When Mn (I-43m) is measured, the work function is 3.83 eV (recommended value). We ran PBE on the (111) surface plane of cubic Mn (manganese) in Fm-3m (14.2 Å thick film) (remark: doubtful) and found that its work function Φ is 5.07 eV.

In the lab, ZrC (Fm-3m) shows a work function of 3.8 eV. When cubic zirconium carbide (001) (14.1 Å thick film) is calculated with r2SCAN, the work function Φ is 4.07 eV.

We ran PBE on orthorhombic Mo4Ag (010) in Fmmm (6.6 Å thick film) and found that its work function Φ is 4.61 eV.

As measured, Ag (Fm-3m) has a work function of 4.7 eV (clean surface). When hcp silver (0001) (9.7 Å thick film) is calculated with WC, the work function Φ is 4.59 eV.

We ran r2SCAN on the (100) surface of NiAgCu2 in I-4m2 (5.5 Å film) and found that its work function Φ is 4.63 eV.

When a sheet of 1T-TiSe2 in P-3m1 (1 layer) is calculated with optB88-vdW (remark: doubtful), the work function Φ is 5.57 eV.

Experimentally, Pt2Si (I4/mmm) has a work function of 5.6 eV (approximate mid-value of reported values). When the (101) surface plane of tetragonal Pt2Si (diplatinum silicide) in I4/mmm (9.9 Å thick film) is calculated with revPBE, the work function Φ is 4.69 eV.

When monoclinic PtPdF8 (100) in C2 (13.5 Å thick film) is calculated with PBE, the work function Φ is 8.62 eV.

We ran PBEsol on monoclinic ordered NiGe0.5Si0.5 (010) in P21/m (5.1 Å thick film) and found that its work function Φ is 4.66 eV.

We ran PBEsol on a (100)-oriented film of HfSi (hafnium monosilicide) (~14 Å thick, outermost Hf replaced by Ti) and found that its work function Φ is 3.15 eV.

As measured, PtSi (Pnma) has a work function of 4.97 eV. When orthorhombic platinum silicide (001) (11.8 Å thick film) is calculated with PBEsol, the work function Φ is 4.77 eV.

We ran PBE on tetragonal TaMoN (100) in P4/nmm (4.6 Å thick film) and found that its work function Φ is 4.08 eV.

We ran PBE on the (001) surface of η-AuSn4 in Ccce (9.8 Å film) and found that its work function Φ is 4.31 eV.

When a (111) film of Ag3Au (about 9 Å thick, with Sn for the outermost Au) is calculated with PBE, the work function Φ is 4.26 eV.

We ran LDA on the (110) surface of B2 RuAl in Pm-3m (16.8 Å film) and found that its work function Φ is 5.01 eV.

We ran WC on a (11-20)-oriented film of BaSi2 (barium disilicide) (with a thickness of about 10 Å) and found that its work function Φ is 3.15 eV.

We ran LDA on MoPt2-type VNi2 (001) (3.8 Å thick film) and found that its work function Φ is 4.98 eV.

When L10 NiCu (110) (14.0 Å thick film) is calculated with LDA, the work function Φ is 5.25 eV.

We ran MS2 on rhombohedral Ba2P (10-11) in R-3m (15.6 Å thick film) and found that its work function Φ is 1.92 eV.

We ran r2SCAN on the (110) surface of NbRuCoAl in P4mm (8.7 Å film) and found that its work function Φ is 4.53 eV.

When NbN (phase not stated) is measured, the work function is 3.92 eV. We ran AM05 on anti-NiAs-type niobium nitride (10-10) (10.3 Å thick film) and found that its work function Φ is 3.70 eV.

Experimentally, Ti (P63/mmc) has a work function of 4.3 eV (typical literature value). When fcc titanium (110) (5.7 Å thick film) is calculated with PBEsol, the work function Φ is 3.43 eV.

When tetragonal VTaC2 (110) in P4/mmm (6.5 Å thick film) is calculated with PBEsol, the work function Φ is 3.88 eV.

We ran PBEsol on orthorhombic Si5CGe4 (100) in Imm2 (7.5 Å thick film) and found that its work function Φ is 4.78 eV.

We ran r2SCAN on a (001)-oriented film of Mo (molybdenum) (~8 Å thick, outermost Mo replaced by Au) and found that its work function Φ is 5.04 eV.

We ran r2SCAN on a (11-20)-oriented film of AgAl3 (~10 Å thick, outermost Ag replaced by Mg) and found that its work function Φ is 3.77 eV.

We ran PBE on trigonal Si5C (11-20) in P3m1 (5.4 Å thick film) and found that its work function Φ is 4.89 eV.

When the (110) surface of TiNbCN in P4/mmm (8.8 Å film) is calculated with PBE, the work function Φ is 3.35 eV.

We ran PBE on a sheet of ZrSe3 in P21/m (2 layers) and found that its work function Φ is 5.16 eV.

We ran LDA on a two-dimensional crystal of α-silver(II) fluoride (2 layers thick) and found that its work function Φ is 7.27 eV.

When a (10-10) film of Nb2C (about 8 Å thick) is calculated with rSCAN, the work function Φ is 3.38 eV.

When orthorhombic NiCu2 (100) in Immm (6.2 Å thick film) is calculated with r2SCAN, the work function Φ is 4.51 eV.